We ran DFT (LDA) on L10 HgZr [P4/mmm, tetragonal] and found that its density ρ is 12.17 g cm⁻³ and its DOS at the Fermi level is 0.93 per eV per atom.
We ran DFT-r2SCAN on VB2 [I4_1/amd, tetragonal] and found that its electrical resistivity of a square nanowire 8 nm wide at 300 K (r2SCAN) is 20.7 micro-ohm cm.
When Ta2WRe [Fm-3m] is calculated with phonons alone in r2SCAN, at 300 K, the electron λ_mfp (300 K, r2SCAN) is 21.4 nm.
We ran DFT-r2SCAN on Ba2Pd [Pa-3] and found that its mean atomic volume is 41 Å3/atom.